{"formula": "alpha-GeSe", "xc": "PBE+D3", "remark": "D3 may have made this false", "static dielectric constant κ": 26.7}
{"formula": "barium terbium niobium oxide (Ba2TbNbO6)", "sg": "I4/m, no. 87", "expt.": "Ba(Tb0.5Nb0.5)O3 (alloy): static permittivity 39 (ceramic, microwave frequency)", "xc": "hybrid DFT (HSE06)", "static dielectric constant κ": 46.2}